DFT results

Task: estimate the r2SCAN result for Pd2La2SiP [P-6m2].
Answer: Vzz(P) -4.20 ×10²¹ V/m² and η of the EFG at P 0.00